Computed values

Compound; Symmetry; System; Method; Remark; Surface energy γ [J/m^2]
orthorhombic In₆YZr₅(001); #71; 6.7 Å slab; r2SCAN meta-GGA; -; 1.43
rhombohedral ordered Hg₀.₅Zn₀.₅S(112̄0); #160; 5.9 Å slab; r2SCAN meta-GGA; -; 0.35
InMnGaF6; P312; (11-20) surface, 5.4 Å film; r²SCAN+rVV10; doubtful: it includes the strain energy of another functional's geometry; 0.32
CaGa4; I4/mmm; (100) surface, 6.5 Å film; DFT-LDA; doubtful: it includes the strain energy of another functional's geometry; 0.90
thortveitite-type scandium pyrogermanate(110); #12; 15.4 Å slab; rigid-ion Morse (force field); -; 1.09
LaIrO4; P21/c; (001) surface, 11.1 Å film; DFT (PBEsol); -; 0.92
tetragonal C₄NbTa₂Ti(110); #123; 11.0 Å slab; PET-OMat-S (machine-learned potential); -; 1.26
tetragonal Ir₃MgNb₂(110); #123; 8.2 Å slab; r2SCAN meta-GGA; -; 2.38
monoclinic KLiTe₂Zn(100); #12; 12.0 Å slab; DFT (PBEsol); -; 0.32
WFePt2; P4/mmm; (110) surface, 7.7 Å film; DFT (PBEsol); -; 2.84
MgYPt4Al2; R-3m; (11-20) surface, 10.7 Å film; DFT (PBEsol); -; 1.53
tetragonal NiRu₄Zr₅(110); #123; 4.5 Å slab; DFT (PBEsol); -; 1.95
tetragonal Be₂O₇SiY₂(100); #113; 7.3 Å slab; HISS; doubtful: it includes the strain energy of another functional's geometry; 1.40
tetragonal ordered Zr₀.₈Ti₀.₂In(110); #123; 4.4 Å slab; BEEF-vdW; doubtful: it includes the strain energy of another functional's geometry; 1.29
Mg2La3In; P4/mmm; (110) surface, 8.3 Å film; MACE-MPA-0 (machine-learned potential); -; 0.67
trigonal PdRh(112̄0); #156; 5.4 Å slab; optB88-vdW; doubtful: it includes the strain energy of another functional's geometry; 2.23